Simulation summary

amorphous HfO₂ film surface with an areal OH density of 6.7/nm², reaction O-H* + HfCl4 → O-HfCl3* + HCl at a full inhibitor layer of methanethiol (bound by MeSH + OH* → CH3S* + H2O; 3.3 per nm²), 1.19 nm² supercell, gas pressure 10 Pa by transition-state theory on r2SCAN+rVV10 (remark: not checked against measurements; one patch of a glass that a learned potential made; with estimated vibrations) → log10 k in s⁻¹ for the product desorption step at 250 °C 10.6, log10 γ (γ = reaction probability per collision) at 250 °C 0.0
bare TiN(100), Si2Cl6 adsorbed on a full inhibitor layer of aniline (bound by aniline → C6H6N* + ½ H2; 4.5 per nm²), 1.78 nm² cell by transition-state theory on optB88-vdW//r2SCAN+rVV10 (remark: not checked against measurements; its electronic state is in doubt; with estimated vibrations) → 250 °C rate constant for desorption as the intact molecule, as log10(k/s⁻¹) 13.0
amorphous SiO₂ film surface with an areal OH density of 4.1/nm², tricarbonyl(trimethylenemethane)ruthenium adsorbed on a full inhibitor layer of phenylphosphonic acid (bound by PhPO3H2 + OH* → PC6H6O3* + H2O; 3.4 per nm²), in-plane cell area 1.45 nm² by rev-vdW-DF2//r2SCAN+rVV10 (remark: not checked against measurements; one patch of a glass that a learned potential made; the slab has a lower form) → adsorption energy for molecular (undissociated) adsorption, negative if favorable -0.50 eV
Ru(0001) (clean surface), reaction [C3H3N2]* + Ru(tmm)(CO)3 → [C3H3N2]Ru(tmm)(CO)2* + CO (Ru(tmm)(CO)3 = tricarbonyl(trimethylenemethane)ruthenium) at a full inhibitor layer of imidazole (bound by imidazole → C3H3N2* + ½ H2; 4.4 per nm²), less one molecule per cell,, 1.57 nm² supercell, gas pressure 10 Pa by transition-state theory on rev-vdW-DF2//r2SCAN+rVV10 (remark: not checked against measurements; from a constrained structure, not a true saddle; other bonds change too; the top may be a constrained point on the way into the layer; with estimated vibrations) → log10 of the net rate per site in s⁻¹ at 150 °C, ignoring competing reactions -14.4, log10 of the net rate per site in s⁻¹ at 250 °C, ignoring competing reactions -11.9, log10 of the net rate per site in s⁻¹ at 350 °C, ignoring competing reactions -10.1
bare W-terminated (0001) surface of WC, RuO4 adsorbed, in-plane cell area 0.88 nm² by optB88-vdW//r2SCAN+rVV10 (remark: not checked against measurements; a bond of the adsorbed molecule is much longer than in the gas; a lower, reacted state exists) → adsorption energy for molecular (undissociated) adsorption, negative if favorable -7.31 eV
H/Si₀.₅Ge₀.₅(100)-(2×1) (two H per dimer, one on each atom), reaction Si-H* + Ru(EtCp)2 → Si-Ru(EtCp)* + EtCpH (Ru(EtCp)2 = bis(ethylcyclopentadienyl)ruthenium), in-plane cell area 1.22 nm² by HSE06-D3(BJ)//r2SCAN+rVV10 (remark: r2SCAN+rVV10 missed its lab check on barriers; a lower path may exist; one random arrangement of the alloy) → activation barrier relative to the adsorbed state 1.65 eV, E_TS relative to the separated reactants 0.84 eV
rutile SnO₂(110) terminated by 4.7 terminal and 4.7 bridging OH groups per nm², reaction O-H* + MoOCl4 → O-MoOCl3* + HCl, in-plane cell area 1.29 nm² by rev-vdW-DF2//r2SCAN+rVV10 (remark: r2SCAN+rVV10 missed its lab check on barriers; a higher saddle may lie on the way; a lower path may exist; other bonds change too; sensitive to the slab's thickness; the products lie above the transition state; the saddle covers only an earlier part of the step; the saddle covers only part of the step; the saddle may be that of another motion) → highest barrier measured from an on-path minimum 0.17 eV
bare Ta(110), reaction Hf(NMe2)4 → HfC6H18N3* + C2H5N* + H* (in which further bonds part too; Hf(NMe2)4 = tetrakis(dimethylamido)hafnium), 1.23 nm² cell by rev-vdW-DF2//r2SCAN+rVV10 (remark: r2SCAN+rVV10 missed its lab check on barriers) → activation barrier relative to the adsorbed state 0.52 eV, E_TS relative to the separated reactants -2.33 eV
W(110) (clean surface), tetrakis(dimethylamido)hafnium adsorbed on a full inhibitor layer of benzenethiol (bound by PhSH → C6H5S* + ½ H2; 2.0 per nm²), less one molecule per cell,, in-plane cell area 1.48 nm² by r2SCAN+rVV10 → minimum Hf(molecule)–W(surface) distance 3.20 Å, minimum N(molecule)–W(surface) distance 2.27 Å, z(Hf, precursor) − z(top heavy atom, undisturbed layer) 0.7 Å, net QTAIM (Bader) charge of the adsorbed species -0.19 e
Cu(111) (clean surface), reaction Cu(hfac)2 → Cu(hfac)* + hfac* (Cu(hfac)2 = bis(hexafluoroacetylacetonato)copper) at a full inhibitor layer of butanethiol (bound by BuSH → C4H9S* + ½ H2; 6.1 per nm²), 1.48 nm² supercell, gas pressure 10 Pa by transition-state theory on r2SCAN+rVV10 (remark: not checked against measurements; a surface atom is drawn up, over an unknown barrier; from a constrained structure, not a true saddle; with estimated vibrations) → log₁₀ of the Arrhenius prefactor for the surface reaction starting from the adsorbed state, in s⁻¹, at 250 °C 14.0, log k (base 10, k in s⁻¹) for the surface reaction from the adsorbed state at 250 °C -10.2
bare Mo(110), reaction [C6H12BO2]* + MoCl5 → Cl* + [C6H12BO2]MoCl4* at a full inhibitor layer of pinacolborane (bound by HBpin → BC6H12O2* + ½ H2; 2.6 per nm²), 1.54 nm² cell, gas at 10 Pa by transition-state theory on rev-vdW-DF2//r2SCAN+rVV10 (remark: not checked against measurements; each molecule is taken to wait as the bound ion; from a constrained structure, not a true saddle; the top is only an upper limit; the top may be a constrained point on the way into the layer; with estimated vibrations) → log10 γ (γ = reaction probability per collision) at 400 °C -2.5
amorphous Al2O3 with 7.2 OH per nm², reaction C6H12BO3* + H* → C6H13BO3 at a full inhibitor layer of pinacolborane (bound by HBpin + H* → BC6H12O2* + H2; 2.7 per nm²), 1.11 nm² cell by transition-state theory on optB88-vdW//r2SCAN+rVV10 (remark: r2SCAN+rVV10 missed its lab check on layers' densities and losses; one patch of a glass that a learned potential made; the slab has a lower form) → log10 of the net rate per site in s⁻¹ at 150 °C, ignoring competing reactions 0.8, log10 of the net rate per site in s⁻¹ at 250 °C, ignoring competing reactions 4.3, log10 of the net rate per site in s⁻¹ at 350 °C, ignoring competing reactions 6.6, log10 of the net rate per site in s⁻¹ at 450 °C, ignoring competing reactions 8.2